Computed values

We ran r2SCAN+rVV10 on Hg2SiSe4 (I-42m) and found that its largest eigenvalue of κ_lat (r2SCAN, phonon BTE, T = 300 K) is 0.79 W/m-K.

When the (001) surface of Y3HgTe2 (Immm) is calculated with r2SCAN+rVV10, the surface energy γ is 0.90 J m⁻².

We ran r2SCAN+rVV10 on the 3R-CaGe2 (20-25) surface and found that its work function is 3.80 eV.

We ran r2SCAN on Ta5Mo4Fe (R-3m) and found that its volume is 16.2 Å³ per atom.

We ran r2SCAN+rVV10 on Sr2Cu2ThSe5 (C2/m) and found that its volume is 24.7 Å³ per atom.

We ran r2SCAN on VW7 (R-3m) and found that its E_form is -0.05 eV atom⁻¹.

We ran r2SCAN, for the best-conducting or the mean polarisation on SmRhSn (P-62m) (remark: above a zero of ε1 at 0.88 eV that is too damped to count) and found that its lowest plasmon excitation energy (polarization-averaged or polarized along the best-conducting direction) is 14.54 eV.

When Li2MnSnSe4 (I-4) is calculated with r2SCAN, the bulk modulus is 34 GPa.

When TlCrTeO6 (P-31c) is calculated with r2SCAN+U, the maximum magnetic moment on an individual atom is 2.39 μB, the saturation magnetisation μ_0M_s is 0.00 T and the energetic preference for ferromagnetism over the lowest-lying alternative ordering is -8 meV per magnetic atom.

When Sr3Ge2O7 (I4/mmm) is calculated with derived from HSE06, and from the Bethe-Salpeter equation (on r2SCAN's bands, from G0W0's gap), with any spin-orbit correction, the E_opt (lowest bright exciton, with any SOC correction) is 4.32 eV.

We ran r2SCAN+rVV10 on the Mg(OH)F (100) surface (Pnma) and found that its surface energy γ is 0.93 J m⁻².

When the CaHf2Ir3 (001) surface (P4/mmm) is calculated with r2SCAN, the surface energy γ is 1.14 J m⁻².

When the (310) surface of La4Cu (I4/m) is calculated with r2SCAN, the surface energy γ is 0.77 J m⁻².

Measurements on ThOS (P4/nmm) find a bulk modulus of 201 GPa. We ran r2SCAN on ThOS (P4/nmm) and found that its bulk modulus is 143 GPa.

We ran r2SCAN on VWNi6 (P4/mmm) (remark: the magnetic order is undecided) and found that its net magnetization is 0.02 μB/atom.

When Ca2MnTiO6 (P21/c) is calculated with r2SCAN, the net magnetization is 0.00 μB/atom.